Relaxed structures from a DFT study of interstitial In near the interface of amorphous HfO2 on amorphous InGaZn4O7

They can include metastable forms and reference structures, such as a clean host or a free molecule. Learned potentials proposed many of the starting structures, and made any amorphous part.

A periodic cell (Ga22Hf80In23O314Zn88, charge +1), relaxed in HSE06:
527
Lattice="11 11 0 -11 11 0 0 0 26.5684" pbc="T T T"
O -6.6 8.622 0.139
O 4.416 8.598 0.122
O -0.034 7.123 0.549
O 2.966 6.469 0.646
O -0.035 18.114 0.554
O 2.953 17.499 0.675
In 1.491 2.522 0.849
O -4.216 8.966 0.916
O 6.788 8.966 0.922
O -1.275 9.502 0.885
In 1.485 13.524 0.853
O -1.269 20.497 0.89
Zn -3.648 7.099 1.105
Zn 0.169 10.793 1.058
Zn -3.642 18.101 1.107
Zn 0.165 21.799 1.053
O -4.827 5.548 1.32
O -4.821 16.548 1.314
Zn -8.13 8.381 1.446
Zn 2.875 8.37 1.415
Zn -5.089 12.795 1.435
Zn 5.919 12.786 1.431
O 1.3 4.481 1.462
O -9.122 9.981 1.461
O 1.881 9.968 1.464
O -5.824 10.98 1.52
O 5.176 10.973 1.522
O 1.335 15.48 1.481
In -3.006 10.506 1.574
In 8.001 10.503 1.578
O -0.12 1.59 2.02
Zn 4.43 6.024 1.968
O -0.122 12.589 2.025
Zn 4.429 17.032 1.978
Zn -0.822 7.92 2.18
Zn -7.668 11.076 2.158
Zn 3.33 11.068 2.161
Zn -0.824 18.917 2.186
O -3.17 12.431 2.284
O 7.832 12.426 2.294
Zn 5.549 9.15 2.502
Zn -5.453 9.154 2.496
O -8.362 12.878 2.474
O 2.635 12.87 2.475
O -5.591 14.234 2.598
O 5.412 14.226 2.593
O -2.097 4.119 2.685
Zn -4.075 4.37 2.698
O -2.097 15.12 2.692
Zn -4.075 15.374 2.705
Ga -1.686 2.36 2.762
O -2.56 7.24 2.782
Ga -1.689 13.36 2.765
O -2.561 18.236 2.788
O -6.756 7.818 2.878
O 4.24 7.814 2.861
Zn 1.481 5.176 3.21
Zn 1.488 16.178 3.228
O 3.462 5.431 3.616
O -3.944 9.958 3.575
O 7.058 9.953 3.577
O 3.469 16.428 3.624
Zn 0.995 1.853 3.718
O 0.119 6.502 3.664
Zn 0.995 12.851 3.722
In -7.257 14.22 3.738
In 3.743 14.217 3.729
O 0.119 17.498 3.67
O -0.732 9.169 3.922
O -0.731 20.166 3.925
O -7.018 10.583 4.014
O 3.984 10.575 4.015
In -1.949 5.699 4.122
In -1.95 16.698 4.132
O 1.735 3.535 4.436
Zn -2.782 8.659 4.408
Zn 8.22 8.662 4.422
Zn -5.22 11.224 4.395
Zn 5.783 11.227 4.385
O 1.739 14.53 4.445
O -1.032 1.878 4.5
O -1.039 12.879 4.504
O -3.901 4.881 4.619
Ga 3.642 7.071 4.573
O 2.193 8.346 4.595
O -3.904 15.878 4.629
Ga 3.638 18.067 4.588
O 2.192 19.35 4.592
Zn -0.864 10.941 4.724
Zn 10.142 10.941 4.721
Ga 0.404 7.945 4.778
Ga 0.406 18.943 4.781
O -5.986 13.076 5.043
O 5.016 13.074 5.031
O -9.721 11.31 5.096
O 1.276 11.307 5.099
Ga -8.267 10.034 5.171
Ga 2.732 10.031 5.172
Zn -4.639 14.369 5.493
Zn 6.363 14.368 5.474
O -2.718 7.192 5.665
O -5.95 7.394 5.711
O 5.053 7.394 5.696
O -2.718 18.188 5.675
Zn 1.042 4.678 5.917
O -0.958 4.957 5.861
Zn 1.043 15.675 5.923
O -0.957 15.956 5.872
Zn -1.434 3.06 6.091
Zn -4.471 6.149 6.074
O -2.099 10.431 6.122
O 8.903 10.427 6.114
Zn -1.441 14.059 6.098
Zn -4.476 17.147 6.083
O 2.356 6.075 6.302
O 2.361 17.083 6.283
O -4.994 10.856 6.388
O 6.012 10.857 6.378
O 0.073 7.932 6.577
O 0.079 18.927 6.58
Ga 1.187 1.346 6.652
Zn 5.356 8.994 6.743
Ga 1.184 12.345 6.654
O -3.238 13.425 6.745
O 7.768 13.429 6.729
Zn -5.643 8.991 6.759
Zn -6.334 12.313 6.774
Zn 4.666 12.309 6.76
O 0.457 2.985 6.929
O -7.711 9.511 6.886
O 3.296 9.516 6.884
Ga -3.32 11.515 6.945
Ga 7.684 11.519 6.934
O 0.45 13.981 6.934
O -5.649 15.514 6.894
O 5.361 15.518 6.873
In -1.54 6.564 7.318
In -1.539 17.561 7.33
Zn -0.826 9.562 7.361
O -8.152 12.135 7.419
O 2.85 12.137 7.413
Zn -0.821 20.561 7.356
Zn 3.697 5.294 7.495
Zn 3.71 16.301 7.464
Zn 1.971 7.635 7.563
Zn 1.983 18.653 7.551
O 0.136 0.273 7.718
O 0.133 11.274 7.723
O -3.37 5.535 7.98
O -3.376 16.525 7.987
O 6.335 8.349 8.351
O -4.661 8.352 8.369
In -4.43 14.66 8.421
In 6.587 14.666 8.398
Ga -8.351 10.455 8.472
Ga 2.65 10.454 8.467
O -5.768 13.025 8.513
O 5.243 13.036 8.486
Zn 0.631 3.892 8.723
O -0.331 5.578 8.742
O 7.704 11.274 8.741
Zn 0.627 14.886 8.726
O -1.614 19.387 8.741
O -1.612 8.389 8.751
O -3.306 11.261 8.752
O -0.344 16.566 8.762
O 3.498 17.904 8.84
O 2.597 4.145 8.915
O 3.494 6.888 8.859
O 1.471 9.066 8.855
O 2.597 15.147 8.876
O 1.468 20.069 8.858
Zn -7.692 13.35 9.213
Zn 3.314 13.357 9.189
Ga 0.24 0.916 9.446
Zn 4.618 8.362 9.448
Zn -6.373 8.365 9.47
Ga 0.238 11.915 9.452
In -4.274 6.46 9.597
O -6.821 10.254 9.599
O 4.181 10.253 9.592
Zn -5.269 11.524 9.607
Zn 5.719 11.546 9.6
In -4.282 17.462 9.592
O -0.315 2.586 9.811
In -3.299 9.34 9.8
In 7.694 9.358 9.77
O -8.965 11.76 9.842
O 2.035 11.764 9.835
O -0.312 13.585 9.832
O -5.661 15.902 10.039
O 5.336 15.904 9.998
In -0.073 8.929 10.281
In -0.078 19.93 10.279
O -0.889 10.859 10.387
O 10.117 10.862 10.383
Zn -2.76 12.346 10.42
Zn 8.238 12.37 10.416
O -3.66 14.111 10.401
O 7.368 14.142 10.379
In 3.294 16.513 10.407
In 3.288 5.511 10.458
Ga -0.752 5.924 10.469
Ga -0.75 16.918 10.491
O 6.051 7.989 10.843
O -2.598 6.125 10.879
O -4.952 7.974 10.862
O -2.603 17.108 10.875
O 4.066 13.086 11.015
O 0.483 7.127 11.099
O -4.108 10.972 11.085
O 6.882 10.995 11.065
O -6.962 13.09 11.055
O 0.486 18.127 11.099
Zn 5.57 14.346 11.313
Zn -5.466 14.344 11.355
O -2.091 8.858 11.497
In -7.705 10.982 11.534
In 3.3 10.987 11.522
O -2.103 19.876 11.464
Zn -2.607 15.256 11.605
Zn -2.614 4.286 11.651
O -0.613 4.557 11.716
O -0.612 15.548 11.748
Zn -0.257 2.633 11.766
Zn -0.24 13.617 11.789
O 3.665 6.93 12.049
O -9.431 9.798 11.959
O 1.563 9.821 11.953
O 2.287 15.609 12.028
O 2.265 4.622 12.085
O 3.68 17.908 12.063
Zn 2.018 7.97 12.192
Zn -1.593 10.604 12.232
Zn 9.396 10.624 12.219
Zn 2.018 18.947 12.197
O -1.939 12.589 12.277
O 9.058 12.608 12.278
Zn -8.292 13.688 12.393
Zn 2.761 13.682 12.383
Zn -2.752 7.376 12.55
Ga 5.125 7.961 12.516
Zn -2.784 18.412 12.501
Ga -5.855 7.945 12.555
O -6.328 9.724 12.555
O 4.662 9.734 12.567
Zn -4.682 10.765 12.921
Zn 6.309 10.813 12.896
O 0.991 1.841 12.977
O 1.031 12.862 12.997
Zn 0.612 16.409 13.047
Zn 0.516 5.467 13.07
O 5.175 14.997 13.103
O -5.922 15.009 13.159
O -4.516 7.009 13.44
O 6.468 7.045 13.412
O 3.726 11.949 13.443
O -7.324 11.922 13.47
O -2.89 15.07 13.541
Zn 3.569 16.164 13.485
O -2.837 4.123 13.581
Zn 3.408 5.115 13.655
Zn -9.985 10.854 13.696
Zn 1.032 10.884 13.694
O -4.536 12.609 13.742
O 1.363 7.134 13.813
O 6.541 12.62 13.773
Ga -2.803 13.223 13.818
Ga 8.258 13.297 13.845
O -1.53 17.671 13.813
O 1.341 18.09 13.816
O -1.469 6.665 13.869
O -0.821 9.987 13.897
O -0.852 20.983 13.876
Zn -4.621 16.102 13.958
Zn -4.555 5.051 14.064
O 7.078 9.637 14.25
Zn -0.293 8.131 14.313
O -3.873 9.565 14.256
O 2.994 14.25 14.349
Zn -0.325 19.114 14.289
O 2.914 3.202 14.398
O -0.078 4.281 14.647
Zn -6.973 10.267 14.615
Zn 4.046 10.294 14.615
O 4.438 8.224 14.744
Hf -6.249 13.237 14.682
Hf 4.82 13.26 14.663
O -0.04 15.272 14.702
O -6.515 8.278 14.759
O -8.851 9.711 14.921
O 2.165 9.767 14.922
Hf 1.095 2.681 14.986
Hf 1.221 13.706 15.014
O -1.805 12.484 15.158
O 9.284 12.552 15.172
Hf -1.853 16.191 15.156
Hf -2.307 10.323 15.34
Hf 8.641 10.408 15.311
O 3.416 16.846 15.275
Hf -1.721 5.284 15.36
Hf 2.554 18.699 15.424
O 3.065 5.78 15.477
Hf 2.533 7.747 15.46
Hf -4.535 7.854 15.514
Hf 6.4 7.86 15.508
O -3.724 5.927 15.644
O -10.078 11.837 15.589
O 0.915 11.887 15.597
O -3.8 16.882 15.572
O -6.316 11.703 16.044
O 4.733 11.734 16.021
O -5.915 14.774 16.041
O 5.223 14.811 15.964
O -2.543 8.359 16.086
O 8.333 8.438 16.057
O 0.521 19.109 16.141
O 0.571 8.111 16.158
O -2.766 3.786 16.269
O -2.782 14.741 16.284
O -3.625 11.46 16.431
O 7.469 11.538 16.518
O -0.899 10.14 16.744
O 10.09 10.102 16.661
O 1.832 3.279 16.803
Hf -9.788 10.245 16.843
O 2.072 14.233 16.813
O -1.257 17.166 16.845
Hf 1.231 10.305 16.862
O -5.664 6.52 17.035
O 5.392 6.613 17.029
O -5.135 9.087 17.023
O 5.797 9.148 16.976
Hf 3.528 15.788 17.032
Hf 3.373 4.621 17.14
O -1.155 6.072 17.131
In 0.798 16.648 17.091
O -8.165 8.675 17.228
O 2.844 8.769 17.237
Hf -2.443 12.939 17.195
Hf 8.728 13.068 17.244
Hf -4.357 4.716 17.398
Hf -4.39 15.743 17.388
Hf -1.144 19.168 17.369
Hf -0.979 8.084 17.467
Hf -5.232 11.057 17.648
Hf 5.811 11.107 17.659
O -0.729 3.53 18.078
O -9.121 11.639 18.075
O 1.886 11.687 18.094
O -0.385 14.904 18.098
Hf -6.537 7.901 18.223
Hf 4.456 7.956 18.205
O -0.849 1.064 18.332
O 2.984 6.228 18.328
O -0.895 12.297 18.319
O -3.768 13.931 18.356
O 7.274 13.895 18.359
Hf 0.912 2.292 18.515
O 4.907 15.212 18.456
O -6.101 15.29 18.501
Hf 0.96 13.354 18.563
O 3.174 17.23 18.568
O -3.293 5.843 18.749
O 0.255 9.444 18.674
O -3.262 16.857 18.724
O 0.217 20.316 18.666
O -2.3 8.717 18.911
O 8.635 8.704 18.905
O -3.426 11.403 18.86
O -6.313 9.88 18.973
O 4.738 9.892 18.982
O 7.508 11.333 18.978
O 2.346 3.801 19.189
Hf -1.431 5.103 19.204
O -5.901 12.481 19.205
O 5.091 12.495 19.215
O 0.274 17.589 19.18
O 0.34 6.897 19.365
O 2.298 14.8 19.357
Hf -1.459 16.107 19.355
Hf -1.591 10.64 19.541
Hf 9.34 10.618 19.584
O 5.637 7.438 19.847
O -5.353 7.456 19.867
Hf 1.865 5.684 20.086
Hf -6.794 14.243 20.091
Hf 4.197 14.241 20.082
Hf 1.864 16.641 20.234
Hf -3.325 7.71 20.313
Hf 7.649 7.705 20.333
Hf -3.779 12.987 20.306
Hf 7.213 12.999 20.328
O -2.343 3.655 20.403
Hf 1.068 8.766 20.372
O -2.319 14.594 20.38
Hf 1.088 19.863 20.396
O 0.647 2.02 20.526
O 0.612 12.988 20.549
O 2.771 7.571 20.636
O 2.403 10.311 20.581
O -8.605 10.357 20.583
Hf -6.632 10.978 20.571
Hf 4.359 10.978 20.571
O -0.04 4.687 20.731
O -2.015 12.107 20.849
O 2.67 18.587 20.783
O -1.995 6.422 20.934
O 8.985 12.136 20.853
O -0.097 15.677 20.908
O -2.018 17.43 20.992
O -0.111 10.346 21.058
O -5.079 14.409 21.111
O 5.905 14.422 21.114
O -0.12 21.379 21.068
O 3.57 4.969 21.201
O -7.637 12.681 21.191
O 3.339 12.67 21.183
O -2.625 9.529 21.263
O 8.376 9.518 21.289
O 3.61 15.99 21.269
O -4.801 11.494 21.386
O 6.173 11.52 21.425
Hf -0.976 2.747 21.577
Hf -0.989 13.712 21.648
Hf -6.287 7.372 21.701
Hf 4.698 7.4 21.687
O -6.285 9.451 21.905
O 4.715 9.458 21.915
Hf 1.594 11.715 21.855
Hf -9.407 11.771 21.87
O 0.001 18.967 22.015
O -0.024 7.99 22.068
O -4.276 8.004 22.176
O 6.712 8.014 22.183
O 1.417 5.934 22.321
O 1.43 16.894 22.387
Hf -0.767 5.904 22.47
O 5.782 5.889 22.62
Hf -0.785 16.892 22.562
O -5.211 5.896 22.664
Hf -4.399 10.045 22.728
Hf 6.59 10.066 22.742
O -3.121 13.543 22.674
O 7.86 13.529 22.679
O 1.736 3.217 22.947
Hf -1.099 9.865 22.85
Hf -1.093 20.855 22.861
O -0.151 1.178 22.956
O -9.404 9.746 23.006
O 1.638 9.722 23.023
O -0.155 12.14 22.971
O 1.73 14.221 22.975
Hf -4.452 15.069 22.985
Hf 6.559 15.066 22.977
Hf 2.941 4.657 23.143
O -0.685 3.951 23.199
Hf 2.964 15.63 23.202
O -0.703 14.92 23.286
O -2.701 5.494 23.445
O 3.585 7.275 23.372
O 3.608 18.277 23.397
Hf 1.593 18.72 23.416
Hf 1.555 7.708 23.464
O -2.718 16.474 23.466
O -2.707 10.884 23.557
O 8.305 10.872 23.572
O -6.372 14.49 23.636
O 4.65 14.465 23.647
O -2.145 8.272 23.785
O -8.613 11.985 23.798
O 2.381 11.977 23.798
O -2.103 19.225 23.761
Hf -3.873 7.081 24.107
Hf -3.871 18.082 24.099
O -5.258 11.6 24.215
O 5.752 11.58 24.227
Hf 0.538 2.477 24.506
O -0.024 6.73 24.477
O -4.923 8.898 24.51
O 6.095 8.893 24.516
Hf 0.549 13.455 24.521
O 0.013 17.736 24.479
O -0.207 9.678 24.749
Hf -3.234 12.493 24.663
Hf 7.775 12.505 24.66
O -0.223 20.695 24.764
Zn -1.853 4.154 24.895
O 2.467 5.671 24.854
Hf -6.928 12.885 24.861
Hf 4.08 12.865 24.867
O 2.506 16.649 24.905
Hf -9.153 10.434 25.013
Hf 1.856 10.423 25.016
O -3.81 14.56 24.977
O 7.197 14.576 24.97
Zn -1.855 15.1 24.958
O -1.448 2.106 25.119
O -1.45 13.072 25.145
O 5.619 6.109 25.239
O -5.385 6.126 25.268
O 2.166 8.402 25.283
O 2.166 19.415 25.25
Hf 3.923 7.144 25.47
Hf -7.079 7.159 25.49
O 2.406 2.917 25.586
Hf -1.133 8.105 25.646
O 2.421 13.9 25.592
Hf -1.117 19.1 25.648
O -0.007 4.118 25.735
O -7.319 11.029 25.758
O 3.691 11.011 25.76
O 0.011 15.088 25.787
O -2.79 7.004 25.913
O -2.789 18.023 25.91
O 0.833 0.897 26.053
Hf -5.432 10.179 26.07
Hf 5.582 10.17 26.077
O 0.842 11.884 26.063
O -3.71 11.375 26.311
O 7.302 11.379 26.315
Zn -5.084 15.398 26.266
Zn 5.918 15.399 26.264
Hf 1.102 5.648 26.399
O -5.883 13.6 26.382
O 5.136 13.59 26.376
Hf 1.116 16.643 26.419
